Computed values

[LDA] Fe3Ni7 (C2/m), (110) surface, 13.4 Å film: WF = 4.66 eV
[LDA] Mn2Cu2N (#123): calculated VBM–CBM gap = 0.00 eV
[PET-OMAD-S (machine-learned potential)] Ag2CuInS4 (#82): lowest optical-branch frequency at the BZ center (negative for an imaginary mode) = 52.82 1/cm
[LDA] MgPbS2 (#166), (11-20) surface, 5.8 Å film: calculated VBM–CBM gap = 0.18 eV